At the r2SCAN+U+rVV10 level, cubic Cu3 K1 O4 (Pm-3n) shows a modulus of elasticity in shear of 67 GPa and a Young's modulus of 174 GPa. According to r²SCAN, monoclinic Be3 Cu29 Ge4 (C2/m) has a modulus of elasticity in shear of 51 GPa and a Young's modulus of 137 GPa.